{"formula": "In5GaNAs5", "sg": "#8", "xc": "MACE-MPA-0 (machine-learned potential)", "bulk modulus B [GPa]": 56}
{"formula": "Cs4RhAuC4", "sg": "#164", "xc": "PET-OMat-S (machine-learned potential)", "bulk modulus B [GPa]": 30}